Simulation summary

## IrCuLa2O6 (space group C2/m)
r²SCAN shifted to the HSE06 gap results
computed onset above band gap: 0.01 eV
onset of direct absorption at 10 per μm: 2.00 eV
direct absorption at 589 nm: 21 per μm
efficiency of an ideal solar cell 0.5 μm thick by direct absorption: 30.1 %

## Tl2ThSnS4 (space group P2/m)
r²SCAN+rVV10 results
electron mass (at 10° from [10−1]): 1.3 m_e
electron mass (across that direction): 0.26 m_e

## Mo2TaSe6 (space group C2/m)
r²SCAN+rVV10 results
formation energy: -0.72 eV/atom

## Ti2ZnPbO6 (space group C2/c)
r²SCAN results
nearest neighbours (Ti–O): 1.77 Å
nearest neighbours (Zn–O): 1.91 Å
nearest neighbours (Pb–O): 2.45 Å

## AuNaS (space group Ccce)
r²SCAN results
formation energy: -0.79 eV/atom

## AgPd6Hf (space group P4/mmm)
r²SCAN results
states at Fermi level with spin-orbit coupling: 0.78 per eV per atom

## Sr2Ag3Zn4In (space group P-4m2)
r²SCAN results
mean Bader basin volume (Sr): 20.1 Å³
mean Bader basin volume (Ag): 25.7 Å³
mean Bader basin volume (Zn): 19.7 Å³
mean Bader basin volume (In): 25.8 Å³

## Sn2Mg6Si (space group Immm)
r²SCAN results
formation energy: -0.23 eV/atom

## Hg3S2F2 (space group I2_13)
HSE06 results
computed band gap: 3.26 eV

## ErSm2Rb3Te6 (space group C2/m)
r²SCAN+rVV10 results
electron effective mass: 0.49 m_e

## BiGa (space group Fmmm)
r²SCAN+rVV10 results
elastic constant (C44): 2.7 GPa
elastic constant (C55): 2.9 GPa
elastic constant (C66): 25.7 GPa

## ZnNi3Co (space group P2_1/m)
r²SCAN results
mean Bader basin volume (Co): 10.8 Å³
mean Bader basin volume (Ni): 11.2 Å³
mean Bader basin volume (Zn): 10.6 Å³